{"formula": "single W atom adsorbed on Ta(110) at a biaxial strain of −3%", "xc": "r2SCAN+rVV10", "adatom–Ta bond length (shortest) at the most stable site [angstrom]": 2.49, "Δz from the clean surface's topmost atom, at the most stable binding site [angstrom]": 1.70, "net Bader charge at the lowest-energy adsorption site [e]": -0.63, "adatom local spin magnetic moment, magnitude, by Hirshfeld analysis at the energetically most favourable site [Bohr magnetons]": 0.00}